Calculated properties

HSE run on CuAgCdGeTe4 in C2, #5 (remark: doubtful: it includes the strain energy of another functional's geometry) finished: mixing enthalpy with respect to I-42m Cu2CdGeTe4 and I-42m Ag2CdGeTe4 = 0.853 meV/atom
PET-OMat-S (machine-learned potential) run on Sc4Pt2PdAg in R-3m, #166, Pt(Pd)[0] defect, 32-atom supercell, referenced to the pure elements finished: ΔEf = -0.61 eV
PET-OMat-S (machine-learned potential) run on SnGe7Se7Te in Pmm2, #25, V(Se)[0] defect (site 3 of 5), 32-atom supercell, referenced to the pure elements finished: ΔEf = 1.75 eV
GGA-PBEsol run on Mg2Pb2SnS5 in R3m, neutral Mg vacancy (site 1 of 2), 30-atom cell, from the pure elements finished: ΔEf = 3.06 eV
GGA-PBEsol run on NaGaO2(110) slab in I-42d, #122, 3.7 Å slab finished: EA = 2.36 eV
r²SCAN+rVV10 run on Sr2PtPd3 in R-3m, Ga substituting for Pt, 1 in 4 finished: mean density of states in a window of roughly ±0.4 eV centred on EF = 0.422 states/eV per atom
r²SCAN+D3(BJ)-ATM run on CaLa2SnN in P2/m, P substituting for N, 1 in 6 finished: mean density of states in a window of roughly ±0.4 eV centred on EF = 0.481 states/eV per atom
HSE run on FeIrGa in P-62m, (10-10) surface, 4.1 Å film (remark: doubtful: it includes the strain energy of another functional's geometry) finished: surface formation energy = 1.98 J/m2
r²SCAN run on GeSi11C2 in R3m, P substituting for C (site 1 of 2), 1 in 6 finished: substitutional energy = -2.01 eV
GGA-PBEsol run on Pb6Sn2Se7Te in Pm, #6, V(Se)[0] defect (site 1 of 7), 32-atom supercell, referenced to the pure elements finished: ΔEf = 2.22 eV
r²SCAN+D4 run on K4InBr5 in I4/m, #87, S(Br) defect (next to 2 In and 4 K), 1/20 substitution finished: total spin magnetic moment of the cell = 1 μB, largest atomic spin magnetic moment = 0.210 μB
GGA-PBEsol run on CsRb3RhO4 in Cm, #8 finished: enthalpy of formation = -1.18 eV/atom
TM run on Y7Au2Te2 in Imm2, neutral Y vacancy (next to 3 Te), 33-atom cell, from the pure elements (remark: doubtful: it includes the strain energy of another functional's geometry) finished: ΔEf = 2.54 eV
DFT-LDA run on HfIn2(010) slab in Cmmm, #65, 20.2 Å slab finished: work function Φ = 4.20 eV
HSE run on IrB, film, in (100) orientation,, approximately 8 Å thick, with Pt on the outermost Ir sites finished: mean density of states in a window of roughly ±0.2 eV centred on EF = 0.215 states/eV per atom
r²SCAN run on Pd3Se(110) slab in Cmcm, #63, 4.5 Å slab finished: average nearest-neighbor distance ⟨dNN⟩ = 2.419 angstrom, film thickness t from the outermost nuclear positions = 3.974 angstrom, shortest interatomic distance = 2.410 angstrom